LaZrAs [I4/mmm], (001) surface
functional: PET-MAD (on structures that it relaxed, not DFT)
MLIP activation barrier E<sub>a</sub> for N<sub>2</sub> dissociation from the gas phase at MLIP-optimized geometries: 1.89 eV
dissociation barrier of adsorbed N<sub>2</sub> (MLIP, on MLIP-relaxed structures): 2.71 eV

(001) monoclinic P<sub>5</sub>TcW<sub>4</sub> surface [Cm, monoclinic]
functional: PET-MAD, on structures that it relaxed and DFT didn't
remark: on the TcP side of (001), nearest to Tc
MLIP activation barrier E<sub>a</sub> for N<sub>2</sub> dissociation from the gas phase at MLIP-optimized geometries: 1.58 eV
dissociation barrier of adsorbed N<sub>2</sub> (MLIP, on MLIP-relaxed structures): 2.57 eV
E<sub>TS</sub> for N<sub>2</sub> dissociation (relaxed and evaluated with an ML potential): 1.58 eV
E<sub>ads</sub>(dissociated N<sub>2</sub>, adjacent fragments, MLIP//MLIP): 0.32 eV

YRh3B2 [P6/mmm], (11-21) surface
functional: PET-MAD (on structures that it relaxed, not DFT)
MLIP activation barrier E<sub>a</sub> for N<sub>2</sub> dissociation from the gas phase at MLIP-optimized geometries: 0.40 eV

(11-21) hexagonal OsSiY surface [P-62m, hexagonal]
functional: PET-MAD, on structures that it relaxed and DFT didn't
remark: on the YSi side of (11−21), with the saddle 0.04 eV below the gas
MLIP activation barrier E<sub>a</sub> for N<sub>2</sub> dissociation from the gas phase at MLIP-optimized geometries: 0.00 eV